First-principles data

## a-SiO2 surface at a coverage of 4.1 OH/nm², band of the twist of CH2 bonded to C and Si (mixed with the rock of CH3 bonded to C; the higher in wavenumber of 2 such; one mode per cell) at the reacting site after the step O-H* + O-Si(nPr)Cl2* → (O)2Si(nPr)Cl* + HCl (earlier: Si(nPr)Cl3 binds at O-H and loses Cl as HCl), cell area 1.5 nm²
DFT (PBEsol) results
remark: not checked against measurements; one small patch, and a learned potential made the glass; the product may have lower forms
IR intensity per cell with the field normal to the surface: 0.0 km/mol